{"compound": "V5Cr3", "space_group": "#155", "method": "LDA", "remark": "doubtful: it includes the strain energy of another functional's geometry", "ΔE_mix vs. Pm-3n Cr and Pm-3n V [meV per atom]": -6.044}